formula & symmetry & system & theory & result \\
\hline
ordered Sn₀.₅Ge₀.₅S & Cmc2₁ & - & rev-vdW-DF2 & energy of formation -0.46 eV/atom \\
Mg₅Zn₂O₇ & C2/m & (100) plane strained biaxially by +3% & TPSS & hole mass (harmonic mean over directions) 1.429 m_e \\